| compound | space group | method | result |
|---|---|---|---|
| La5Pt2Bi | I4/mcm | r²SCAN | Bi 6s orbital occupancy per atom 1.6; band center ε_6s − EF of occupied Bi states -11.02 eV; Bi 6p orbital occupancy per atom 3.7; band center ε_6p − EF of occupied Bi states -2.58 eV |
| Li4PbMnO6 | C2 | r2SCAN+U | Pb 6s orbital occupancy per atom 0.9; occupied Pb 6s band centre relative to the VBM -6.85 eV; Pb 6p orbital occupancy per atom 0.9; occupied Pb 6p band centre relative to the VBM -3.42 eV; Mn 3d orbital occupancy per atom 4.8; occupied Mn 3d band centre relative to the VBM -3.40 eV |